CuPt<sub>6</sub>Zr (P4/mmm), at 8 GPa by DFT (PBEsol) -> density of states within about 0.2 eV of the Fermi level 0.815 states/eV per atom
LaPtAlO6 (P312), -2% biaxial strain in the (10-10) plane by BLYP -> density of states within about 0.2 eV of the Fermi level 0.905 states/eV per atom, energy relative to the unstrained cell 6.331 meV/atom, mean in-plane stress, positive in tension -3.794 GPa
B2 uranium antimonide by PBEsol+SOC -> density of states within about 0.2 eV of the Fermi level 2.443 states/eV per atom, largest spin moment on one atom 2.227 μB, largest orbital moment on one atom, in size 2.122 μB, energy relative to the rocksalt structure -38.16 meV/atom; vs experiment: USb (Fm-3m): ordered moment 2.73 μB (for U)
CaRu<sub>2</sub>BPb<sub>2</sub> (P4/mmm) by LAK -> density of states within about 0.2 eV of the Fermi level 0.306 states/eV per atom
ZnPd<sub>3</sub>Sr<sub>2</sub>Ge<sub>4</sub> (P-4m2), +1% uniaxial strain along [001] by BEEF-vdW -> density of states within about 0.2 eV of the Fermi level 0.460 states/eV per atom
CuIn<sub>3</sub>O (P4/mbm), on the lattice of Sc3CuO by r2SCAN+D3(BJ) -> density of states within about 0.2 eV of the Fermi level 0.294 states/eV per atom
SnSe (P63/mmc) by DFT (PBEsol) -> density of states within about 0.2 eV of the Fermi level 0.206 states/eV per atom, mean Fermi velocity 6.710 10⁵ m/s
CoIrOs<sub>4</sub>Si<sub>2</sub> (P-4m2), on the lattice of Mo4IrCoSi2 by DFT (PBEsol) -> density of states within about 0.2 eV of the Fermi level 1.204 states/eV per atom, spin polarisation near the Fermi level -18.19 %, largest spin moment on one atom 1.283 μB, magnetocrystalline anisotropy (positive for an easy axis) -0.289 meV/atom, magnetocrystalline anisotropy per volume (positive for an easy axis) -3.380 MJ/m³, orbital moment of the most magnetic element 0.067 μB
ZnRu<sub>4</sub>Hf<sub>3</sub> (R-3m), +1% biaxial strain in the (0001) plane by r2SCAN+D3(BJ)-ATM -> density of states within about 0.2 eV of the Fermi level 0.450 states/eV per atom, energy relative to the unstrained cell 3.417 meV/atom, mean in-plane stress, positive in tension 3.488 GPa
Ga<sub>2</sub>Ni<sub>4</sub>CdMg (Cmmm), on the lattice of MgCdPt4Ga2 by LDA (VWN) -> density of states within about 0.2 eV of the Fermi level 0.586 states/eV per atom
NbTi<sub>2</sub>Ge<sub>2</sub> (P4/mbm) by HSE06 hybrid DFT -> density of states within about 0.2 eV of the Fermi level 0.365 states/eV per atom
Hf2ZrGe2 (P4/mbm), on the lattice of Hf2VGe2 by DFT (PBEsol) -> density of states within about 0.2 eV of the Fermi level 0.707 states/eV per atom, shear modulus (Hill average) 115.2 GPa, Young's modulus (Hill average) 291.3 GPa, elastic constant C11 401.1 GPa, elastic constant C12 148.3 GPa, elastic constant C13 131.8 GPa
Pt<sub>7</sub>Cr<sub>3</sub> (C2/m) by HSE06 hybrid DFT -> density of states within about 0.2 eV of the Fermi level 0.605 states/eV per atom, spin polarisation near the Fermi level 41.97 %, largest spin moment on one atom 3.501 μB; vs experiment: Cr0.3Pt0.7 (alloy, Cu3Au type, Pm-3m): ordered moment 2.56 μB (for Cr, 298 K, Cr moment assumed equal on Cr and Pt sites, neutron diffraction and magnetization)
Al<sub>4</sub>Ir<sub>5</sub>Hf (P4/mmm), +2.25% uniaxial strain along [001], other dimensions held by DFT (PBEsol) -> density of states within about 0.2 eV of the Fermi level 0.218 states/eV per atom, energy relative to the unstrained cell 7.876 meV/atom, uniaxial stress, positive in tension 7.962 GPa
SnCu<sub>8</sub>Ge (P422), +0.5% uniaxial strain along [110] by HSE06 hybrid DFT -> density of states within about 0.2 eV of the Fermi level 0.170 states/eV per atom, energy relative to the unstrained cell 0.110 meV/atom, uniaxial stress, positive in tension 0.555 GPa
CrTa<sub>3</sub>Zr<sub>2</sub> (R-3m), on the lattice of Zr2V3Cr by OFR2 -> density of states within about 0.2 eV of the Fermi level 1.210 states/eV per atom